Computed values

Calculations on PdPtLa2Mg4 (010) (space group Amm2, no. 38) (6.4 Å film) with PBEsol yield an electron work function of 3.26 eV. With PBEsol, we obtain for VCs2Cl4Br2 (101) (space group I4/mmm, no. 139) (11.9 Å film) an electron work function of 5.20 eV. With HISS, we obtain for the (100) surface of Au6In2Sn (space group C2/m) (4.3 Å film) (remark: doubtful) an electron work function of 4.31 eV. With HSE06, we obtain for NiRuWSi3 (11-20) (space group R3m, no. 160) (7.8 Å film) (remark: doubtful: this k-mesh is coarse for a metal) an electron work function of 4.70 eV. Calculations on a thin (010)-oriented layer of Ru2WV3 (about 13 Å thick ({110} on the underlying cubic axes), with Mn for the outermost Ru) with PBEsol yield an electron work function of 4.81 eV. Calculations on the (11-20) surface of Ru2IrCo4 (space group R3m) (5.2 Å film) with PBEsol yield an electron work function of 4.65 eV. With PBEsol, we obtain for LuNaO2 (10-10) (space group R-3m, no. 166) (4.8 Å film) an electron work function of 3.51 eV. Calculations on a thin (311)-oriented layer of platinum dialuminide (about 7 Å thick, with In for the outermost Al) with PBEsol yield an electron work function of 4.37 eV. Calculations on PdTi2N (11-20) (space group R-3m, no. 166) (4.4 Å film) with r2SCAN yield an electron work function of 3.64 eV. With LDA, we obtain for a 2D sheet of ReMoTiS6 an electron work function of 5.73 eV. With PBEsol, we obtain for In4Rh5Nb (110) (space group P4/mmm, no. 123) (8.6 Å film) an electron work function of 4.56 eV. With HSE06, we obtain for SnRh4Sc5 (110) (space group P4/mmm, no. 123) (4.4 Å film) an electron work function of 3.64 eV.